Simulation summary

According to r2SCAN, In2IrO6 [P42/mnm] has a stabilization energy of the best altermagnetic state over the best non-altermagnetic state of -30.2 meV per magnetic atom. According to r2SCAN, CaMnO(AsO4) [C2/c] has a stabilization energy of the best altermagnetic state over the best non-altermagnetic state of -4.2 meV per magnetic atom. According to r2SCAN+U, Fe2TiO5 [Cmcm] has a stabilization energy of the best altermagnetic state over the best non-altermagnetic state of -89.9 meV per magnetic atom. At the r2SCAN+U level, Cu2ZnO3 [I-4m2] shows a stabilization energy of the best altermagnetic state over the best non-altermagnetic state of -9.7 meV per magnetic atom. According to r2SCAN, Mn4Ni2Pt2B [P4/mmm] has a stabilization energy of the best altermagnetic state over the best non-altermagnetic state of -52.9 meV per magnetic atom. According to r2SCAN+U, FeTiO3F [P21] has a stabilization energy of the best altermagnetic state over the best non-altermagnetic state of -2.8 meV per magnetic atom. According to r2SCAN, ScOsO4 [P21/c] has a stabilization energy of the best altermagnetic state over the best non-altermagnetic state of -3.1 meV per magnetic atom. According to r2SCAN, CeCoC [P21/c] has a stabilization energy of the best altermagnetic state over the best non-altermagnetic state of -32.4 meV per magnetic atom. According to r2SCAN+U, Cd2MnO4 [Pbam] has a stabilization energy of the best altermagnetic state over the best non-altermagnetic state of 0.0 meV per magnetic atom. According to r2SCAN+U, FeMoO4 [P-421m] has a stabilization energy of the best altermagnetic state over the best non-altermagnetic state of -10.4 meV per magnetic atom. According to r2SCAN+U, In2VO5 [Pna21] has a stabilization energy of the best altermagnetic state over the best non-altermagnetic state of -0.8 meV per magnetic atom. At the r2SCAN+U level, V3SeF7 [C2/c] shows a stabilization energy of the best altermagnetic state over the best non-altermagnetic state of -10.4 meV per magnetic atom. According to r2SCAN, Y8MnFe4Sc2GaO24 [P21/c] has a stabilization energy of the best altermagnetic state over the best non-altermagnetic state of -4.3 meV per magnetic atom. According to r2SCAN+U, Ce2Cl4F [Ama2] has a stabilization energy of the best altermagnetic state over the best non-altermagnetic state of -0.9 meV per magnetic atom. According to r2SCAN+U, Fe12V5O26(PO4) [C2] has a stabilization energy of the best altermagnetic state over the best non-altermagnetic state of 8.7 meV per magnetic atom, an avg. altermagnetic splitting ΔE_avg of 0.145 eV and a maximum altermagnetic splitting ΔE_max of 0.42 eV. According to r2SCAN, Ba2IrO5 [Pnma] has a stabilization energy of the best altermagnetic state over the best non-altermagnetic state of -54.5 meV per magnetic atom.